formula & system & functional & d_min(Si-Cu) at the Si solute [Å] & Si solute charge from Bader analysis [e] & Voronoi polyhedral volume of the Si solute atom [Å³] \\
\hline
Si at the Σ13 (431)[-111] symmetric tilt grain boundary in fcc Cu & most stable site, one solute atom per 0.98 nm² & r2SCAN & 2.25 & 0.23 & 11.0 \\